We ran HSE06 on r2SCAN geometries on a Zn atom (bonded to 3 O at 1.86 to 1.97 Å) in underdense amorphous InGaZnO$_{4}$ of density 5.24 g/cm³ (defect-free, quenched sample 8) (remark: such values missed their lab check; a learned potential made the glass) and found that its ⁶⁷Zn NMR quadrupolar coupling parameter C_Q is 53.8 MHz. When a Zn atom (neighbours O at 1.88, 2.01 and 2.02 Å; H at 1.63 Å; nearest metal Zn at 2.72 Å; 1.63 Å from the defect) at an O vacancy holding one H (charge -1; as H on metal; the missing O was bonded to 1 Ga and 2 Zn; nearest metals Zn at 1.6 Å, Zn at 1.7 Å, Zn at 2.1 Å, Zn at 2.2 Å and Zn at 3.3 Å) in amorphous In-Ga-Zn-O (In:Ga:Zn = 1:1:4) is calculated with LAK on r2SCAN geometries (remark: such values missed their lab check; a learned potential made the glass; it may ionize in a larger cell; metals trap two of the electrons, and in HSE06 such forms are almost never as stable as charge +1; includes a lasting rearrangement of the glass), the ⁶⁷Zn NMR quadrupolar coupling parameter C_Q is 18.2 MHz and the electric field gradient asymmetry parameter is 0.80. When a Zn atom (bonded to 4 O; 2.95 Å from the defect) at an O vacancy holding one H (charge -1; as H on metal; the missing O was bonded to 4 Zn; nearest metals Zn at 1.3 Å, Zn at 1.7 Å, Zn at 1.7 Å, Zn at 2.8 Å and In at 3.3 Å) in a-In-Zn-O (cation ratio In:Zn = 1:3) is calculated with r2SCAN (remark: such values missed their lab check; a learned potential made the glass; it may ionize in a larger cell; metals trap two of the electrons, and in HSE06 such forms are almost never as stable as charge +1; includes a lasting rearrangement of the glass; the sign means little, as η is near 1), the ⁶⁷Zn NMR quadrupolar coupling parameter C_Q is -10.1 MHz and the electric field gradient asymmetry parameter is 0.90. When a Zn atom (bonded to 4 O at 1.89 to 2.22 Å) in amorphous In-Ga-Zn oxide (In:Ga:Zn = 1:1:2) (defect-free, quenched sample 5) is calculated with HSE06 on r2SCAN geometries (remark: such values missed their lab check; a learned potential made the glass; the sign means little, as η is near 1), the ⁶⁷Zn NMR quadrupolar coupling parameter C_Q is -30.7 MHz. When a Zn atom (bonded to 4 O; 3.35 Å from the defect) at an O vacancy (charge 0; the missing O was bonded to 1 In and 3 Zn; nearest metals Zn at 1.6 Å, Zn at 1.7 Å, In at 2.2 Å, Zn at 2.6 Å and Zn at 3.1 Å) in a-In-Zn-O (cation ratio In:Zn = 1:5) is calculated with LAK on r2SCAN geometries (remark: such values missed their lab check; a learned potential made the glass), the ⁶⁷Zn NMR quadrupolar coupling parameter C_Q is 24.6 MHz. When a Zn atom (bonded to 5 O; 3.61 Å from the defect) at an O vacancy (charge 0; the missing O was bonded to 1 In, 1 Ga and 2 Zn; nearest metals Zn at 1.5 Å, Ga at 1.7 Å, In at 1.9 Å, Zn at 2.6 Å and Zn at 3.6 Å) in amorphous In-Ga-Zn-O (In:Ga:Zn = 2:1:2) is calculated with LAK on r2SCAN geometries (remark: such values missed their lab check; a learned potential made the glass), the ⁶⁷Zn NMR quadrupolar coupling parameter C_Q is 15.4 MHz. When a Zn atom (bonded to 4 O at 1.91 to 2.21 Å) in amorphous In-Ga-Zn-O (In:Ga:Zn = 5:1:3) (defect-free, quenched sample 1) is calculated with r2SCAN with semicore states (remark: such values missed their lab check; a learned potential made the glass), the ⁶⁷Zn NMR quadrupolar coupling parameter C_Q is -27.5 MHz.